First-principles data

Formula; Symmetry; Case; Method; Remark; Result; measured
tetragonal Ni7FePt6; P4/mmm, tetragonal; -; DFT-PBE; -; net magnetic moment 0.26 μB/atom; -
tetragonal ordered Zn0.5Hg0.5I2; P-4m2, tetragonal; -; PBE+D3(BJ); -; "lowest optical phonon at the zone centre (negative if imaginary) 13.41 cm⁻¹; mean electronic relative permittivity 5.385"; -
tetragonal Ca2SrF6; I4/mmm, tetragonal; +3% uniaxial strain along [100]; PET-OMAD-S (machine-learned potential); -; volume 14.3 Å³/atom; -
trigonal SnSi7C4Ge4; P3m1, trigonal; -; rev-vdW-DF2; -; "lattice constant a 3.060 Å; lattice constant c 30.77 Å; density 4.353 g/cm³; mean distance to the nearest neighbour 2.183 Å"; -
tetragonal TiBaO3; -; +2.4% biaxial strain in the (100) plane, other dimensions held; PBE+U; doubtful; "energy relative to the unstrained cell 13.71 meV/atom; mean in-plane stress, positive in tension 6.154 GPa"; -
V3Ga2N; P4132; -; DFT-PBEsol; -; volume 11.6 Å³/atom; -
rhombohedral SnTiMn2O6; R3, rhombohedral; -; LDA+U; -; volume 11.1 Å³/atom; -
NiClI; -; nanosheet, +1% biaxial strain in its plane; LDA+U; doubtful; electron affinity 5.54 eV; -
orthorhombic SnS; Pnma, orthorhombic; -; vdW-DF-cx; doubtful; calculated smallest direct gap 0.996 eV; smallest direct gap = 1.3 eV (orthorhombic, approximate)
trigonal AlLa5O9; P3m1, trigonal; -; DFT (LDA); -; calculated smallest direct gap 2.914 eV; -
In2PSb; P3m1; -; DFT-PBE; -; "density of states within about 0.2 eV of the Fermi level 0.053 states/eV per atom; shear modulus (Hill average) 21.79 GPa; Young's modulus (Hill average) 56.26 GPa; elastic constant C11 74.66 GPa; elastic constant C12 33.33 GPa; elastic constant C13 23.72 GPa"; -
tetragonal Al8Mn4Sc; I4/mmm, tetragonal; +0.5% uniaxial strain along [100]; DFT-r2SCAN; -; density of states within about 0.4 eV of the Fermi level 0.565 states/eV per atom; -
Bi2Se2Te; -; nanosheet, +0.75% biaxial strain in its plane; PBEsol+D3(BJ); -; "energy relative to the unstrained cell 0.634 meV/atom; mean in-plane stress, positive in tension 0.593 N/m"; -
rhombohedral FeBi2ScO6; R3, rhombohedral; +2.25% biaxial strain in the (0001) plane; LDA+U; not the ground state; net magnetic moment 0.50 μB/atom; -
L12 Cu3Pd; Pm-3m, cubic; -; RPBE; without LO-TO splitting; highest zone-center phonon frequency 222 cm-1; -
AlB2-type MgB2; -; +3% uniaxial strain along [1-100]; PBE+D4; -; "density of states at the Fermi level 0.233 states/eV per atom; mean Fermi velocity 8.414 10⁵ m/s; energy relative to the unstrained cell 10.70 meV/atom; uniaxial stress, positive in tension 12.07 GPa"; -